| crystal | symmetry | functional | result |
|---|---|---|---|
| InAl4PAs4 | Imm2 | r2SCANh | computed minimum direct band gap 2.148 eV |
| C₁₈H₁₀Br₂O₂S₂ | P2₁/c | r2SCAN+D3(BJ)-ATM | atomic volume 11.8 Å³/atom |